Computed values

We ran r²SCAN+rVV10 and r²SCAN on orthorhombic SrCaZnSbAs (Cmc2$_1$) and found that its longitudinal e$_{max}$ is 0.65 C/m², its largest longitudinal piezoelectric modulus d is 18.3 pC/N, its largest shear piezoelectric strain coefficient is 32.2 pC/N, its hydrostatic piezoelectric strain coefficient (magnitude) is 0.5 pC/N, its largest longitudinal piezoelectric voltage constant is 102 mV m/N and its (k_t²)_max is 4.1 %. When monoclinic Ca$_2$AsPO$_7$ (Cm) is calculated with r2SCAN, the longitudinal e$_{max}$ is 0.87 C/m², the largest longitudinal piezoelectric modulus d is 5.6 pC/N, the largest shear piezoelectric strain coefficient is 12.8 pC/N, the hydrostatic piezoelectric strain coefficient (magnitude) is 4.4 pC/N, the largest longitudinal piezoelectric voltage constant is 69.2 mV m/N and the (k_t²)_max is 5.6 %. We ran r2SCAN on ScNb3(PO4)6 (R3) and found that its longitudinal e$_{max}$ is 0.09 C/m², its largest longitudinal piezoelectric modulus d is 1.9 pC/N, its largest shear piezoelectric strain coefficient is 2.6 pC/N, its hydrostatic piezoelectric strain coefficient (magnitude) is 0.1 pC/N, its largest longitudinal piezoelectric voltage constant is 20.1 mV m/N and its (k_t²)_max is 0.1 %. When rhombohedral Al$_3$Sn(BO$_3$)$_4$ (R32) is calculated with r²SCAN and HSE06, the longitudinal e$_{max}$ is 0.04 C/m², the largest longitudinal piezoelectric modulus d is 0.1 pC/N, the largest shear piezoelectric strain coefficient is 1.3 pC/N, the hydrostatic piezoelectric strain coefficient (magnitude) is 0.0 pC/N, the largest longitudinal piezoelectric voltage constant is 0.5 mV m/N and the (k_t²)_max is 0.0 %.